DFT results

In2B2PAs3 in Cm, No. 8 by DFT (LDA) (remark: doubtful: it includes the strain energy of another functional's geometry) -> formation energy 0.18 eV per atom
LuSbO4 in I41/a, No. 88 by hybrid DFT (HSE06) -> mean electron effective mass 0.37 electron masses
PuRu2Si2 in Fmmm, +1.2% biaxial strain in the (001) plane by DFT-PBEsol (remark: not the ground state) -> longest distance from Pu to its first shell of neighbours 3.188 Å, strain normal to the (001) plane -1.060 %
Sc8SnPb3N2 in Amm2 by PET-OMat-S (machine-learned potential) -> lowest optical phonon at the zone centre (negative if imaginary) 67.55 cm⁻¹